Computed values

DFT-PBEsol predicts that rhombohedral SnMgPb3Te5 [R3m, rhombohedral] has an E_form of -0.44 eV atom⁻¹. DFT (LDA) gives tetragonal PtCs2F4Cl2 [I4/mmm, tetragonal] an E_form of -2.07 eV atom⁻¹. PET-OMAD-S (machine-learned potential) gives hexagonal PdHfSi [P-62m, hexagonal] an E_form of -0.98 eV atom⁻¹. rSCAN gives PbGe5 [Imm2] an E_form of 0.12 eV atom⁻¹. Experiment gives SnAu5 (ζ′, hcp, R32) a formation enthalpy of -34.8 kJ/mol. N12 gives monoclinic SnAu5 [C2/m, monoclinic] an E_form of -0.07 eV atom⁻¹. DFT-PBEsol gives monoclinic GaHgCuTe3 [Cm, monoclinic] an E_form of -0.19 eV atom⁻¹. rVV10 gives hexagonal ordered Ga0.5Al0.5S [P-6m2, hexagonal] an E_form of -0.88 eV atom⁻¹. PET-OMat-S (machine-learned potential) gives monoclinic ordered Sc0.25In0.25Ga0.5N [C2/m, monoclinic] an E_form of -0.39 eV atom⁻¹. DFT-PBEsol gives tetragonal Ga2Co [P4/mmm, tetragonal] an E_form of -0.32 eV atom⁻¹. DFT-r2SCAN gives AlPtS2 [R-3m] an E_form of -0.68 eV atom⁻¹. PET-MAD-S 1.6 (machine-learned potential) predicts that BaHf2As2 [I4/mmm] has an E_form of -0.97 eV atom⁻¹. TPSS gives rhombohedral AuSr2P [R-3m, rhombohedral] an E_form of -0.89 eV atom⁻¹. WC predicts that Mg2HgZnTe4 [P-4m2] has an E_form of -0.52 eV atom⁻¹. BEEF-vdW predicts that tetragonal Cu8Ag [I4/mmm, tetragonal] has an E_form of 0.04 eV atom⁻¹. DFT (LDA) predicts that trigonal Co4Cr3Ge2 [P-3m1, trigonal] (remark: doubtful: it includes the strain energy of another functional's geometry) has an E_form of -0.05 eV atom⁻¹. DFT (LDA) predicts that tetragonal PtPd2V [P4/mmm, tetragonal] has an E_form of -0.32 eV atom⁻¹.